Calculated properties

When Fe4Sr4O11 (P4/mmm) (species: O2, start: crystal) is calculated with r2SCAN+U (remark: the crystal is unstable), the energy release (−ΔE) on reactive uptake of O2 is 1.56 eV per molecule.

We ran r2SCAN+rVV10 on KAs2Te (P21/m) and found that its energy release (−ΔE) on reactive uptake of O2 is 4.89 eV per molecule and its first-step O2 uptake by mass is 3.4 %.

When InLiS2 (R-3m) is calculated with r2SCAN (remark: the crystal is unstable), the energy release (−ΔE) on reactive uptake of O2 is 4.76 eV per molecule.

When WP2 (C2/m) is calculated with r2SCAN (remark: the crystal is unstable), the energy release (−ΔE) on reactive uptake of O2 is 6.05 eV per molecule.

When RbBS3 (P21/c) is calculated with r2SCAN, the energy release (−ΔE) on reactive uptake of O2 is 6.42 eV per molecule and the first-step O2 uptake by mass is 3.8 %.

When Rb2As3 (Fmmm) is calculated with r2SCAN+rVV10, the energy release (−ΔE) on reactive uptake of O2 is 5.96 eV per molecule and the first-step O2 uptake by mass is 4.5 %.

When ErPt2Au (P4/mmm) is calculated with r2SCAN (remark: the crystal is unstable), the energy release (−ΔE) on reactive uptake of O2 is 9.48 eV per molecule.

When PtRb2Te2 (Immm) is calculated with r2SCAN+rVV10, the energy release (−ΔE) on reactive uptake of O2 is 4.00 eV per molecule and the first-step O2 uptake by mass is 6.2 %.

We ran r2SCAN on Cu2SrGeSe4 (Ama2) (remark: the crystal is unstable) and found that its energy release (−ΔE) on reactive uptake of O2 is 6.02 eV per molecule.